DFT results

Task: estimate the DFT-r2SCAN result for a (0001)-oriented surface of Ti$_7$V$_2$TlSnC$_8$ (space group P3m1).
Answer: specific surface energy 0.54 J/m2

Q: What does DFT-r2SCAN give for the (213) surface of anatase HfO2 (space group I41/amd)?
A: The specific surface energy is 1.35 J/m2.

Q: What does r²SCAN+rVV10 give for a (01$\bar{1}$1)-oriented surface of K$_3$SbO (space group P3m1) (remark: perhaps lowered by a distortion)?
A: The specific surface energy is 0.24 J/m2.

Q: What does DFT-r2SCAN give for a (1 1 0)-oriented surface of CuGa$_{15}$As$_{15}$I (space group Cm)?
A: The specific surface energy is 0.56 J/m2.

Q: What does DFT-r2SCAN give for a (10$\bar{1}$4)-oriented surface of V$_5$B$_{12}$ (space group R$\bar{3}$m)?
A: The specific surface energy is 3.08 J/m2.

Task: estimate the DFT-r2SCAN result for the (210) surface of Zr6Pd16Si7 (space group Fm-3m).
Answer: specific surface energy 1.77 J/m2

Task: estimate the DFT-r2SCAN result for a (01$\bar{1}$1)-oriented surface of Dy$_2$O$_2$Se (space group P$\bar{3}$m1).
Answer: specific surface energy 0.73 J/m2

Q: What does DFT-r2SCAN give for the (118) surface of ScPt5Ge (space group I4/mmm)?
A: The specific surface energy is 1.63 J/m2.